Fe1 V4 W3 (space group Im-3m) was studied in r2SCAN (remark: doubtful: the cells may be in different spin or electronic states, so their differences needn't come from the stated change), where its mixing energy relative to VW and VFe in the Pm-3m structure equals 55.67 meV atom⁻¹.